BeZnSiGeAs4 (I-4) | DFT (r2SCAN) | average electron effective mass: 0.32 mₑ
F₃Ni, thin film exposing the (112̄0) face, about 10 Å thick | HSE03 | maximum spin magnetic moment on a single atom: 0.946 Bohr magnetons
NbSi (#198), neutral Si vacancy, 32-atom cell | DFT (r2SCAN) | N(E) within ~0.4 eV of E_F: 0.508 states/eV per atom
AgAlS₂ (#156), Co atom occupying an Ag lattice site, 1 in 9 | DFT (LDA) | calculated ε(lowest unoccupied) − ε(highest occupied): 0.178 eV
MgNi₅P₂ (#71) | DFT (PBEsol) | heat of formation: -0.5 eV per atom
Pd₃S₂Sn₂ (#199), Te atom occupying a S lattice site, 1 in 8 | AM05 (remark: doubtful: it includes the strain energy of another functional's geometry) | substitution energy E_sub: 0.5 eV
AuCa₅Si₂ (#69), Ga atom occupying a Si lattice site, 1 in 8 | SOGGA | N(E) within ~0.4 eV of E_F: 0.609 states/eV per atom
Ba3Ti2PbO9 (P-3m1), neutral O vacancy (next to 1 Pb and 1 Ti), 30-atom cell, from the pure elements | SevenNet-0+D3(BJ) (machine-learned potential) | defect formation energy: 1.7 eV
PS₄Sb (110) surface (#20), 10.9 Å film | SCAN (remark: doubtful: the cells may differ in a second way, such as a distortion that only some of them made, so their differences needn't come from the stated change) | valence band maximum below the vacuum level: 6.4 eV
ordered Cd₀.₆Zn₀.₄S (100) surface (#44), 5.9 Å film | DFT (LDA) (remark: doubtful: it includes the strain energy of another functional's geometry) | surface energy: 0.7 J/m2
Ca₄InSb (#123) | TM | N(E) within ~0.4 eV of E_F: 0.428 states/eV per atom
Ga₆SSeTe₄, neutral S-on-Te antisite defect (site 4 of 4) in a sheet, 60-atom cell | hybrid DFT (HSE06) | vertical height h between the lowest and highest atoms: 5.605 Å | average nearest-neighbor outward relaxation at the defect site: -0.061 Å | maximum displacement of a host atom from its unrelaxed position: 0.150 Å